First-principles data

formula & space group & case & method & remark & electronic DOS in a window of about ±0.4 eV centered on the Fermi energy [states/eV per atom] \\
\hline
La₅Sb₃ & P6₃/mcm, #193 & - & PBE & - & 1.040 \\
MoW₂N₃ & R32, #155 & - & revTPSS & - & 0.548 \\
Hf₅N₅O₂ & C2/m, #12 & - & SCAN & - & 0.096 \\
CuAl₃ & C2/m, #12 & Ga_{Al} defect (next to 8 Al and 4 Cu), on 1 of 27 sublattice sites & RPBE & - & 0.335 \\
CsOs₂O₆ & I4₁/amd, #141 & - & r2SCAN+D3(BJ) & - & 0.573 \\
ordered Sn₀.₅Ge₀.₂₅Si₀.₂₅ & P3m1, #156 & - & PBEsol & doubtful & 0.149 \\
Pt3NiGeSi3 & Pm & Ga substituting for Si (next to 2 Ge, 1 Ni and 5 Pt), 1 in 12 & r2SCAN & - & 0.245 \\
MgAl & R-3m & - & r2SCAN & - & 0.405 \\
Ge₃Si₂C & P3m1, #156 & Al_{Si} defect (next to 4 Ge), on 1 of 8 sublattice sites & GFN1-xTB (tight binding) & - & 0.171 \\
SnSi₅C₄Ge₂ & P3m1, #156 & Si_{Ge}× defect (3-fold site), 36-site supercell & PBE & - & 0.166 \\
Ca2AuAgSb4 & P-4m2 & neutral Ca-on-Sb antisite (site 1 of 3), 32-atom cell & PBEsol & - & 0.465 \\
ScTi₃N₄ & R-3m, #166 & - & AM05 & - & 0.341 \\